PBEsol at r²SCAN's lattice run on beta-silicon nitride, Hf at the Si position adjacent to Mg at the Si position (Hf_Si–Mg_Si), q = 0, point group C1 finished: ⟨d(Mg–N)⟩ over 3 N neighbors of the defect Mg = 1.918 Å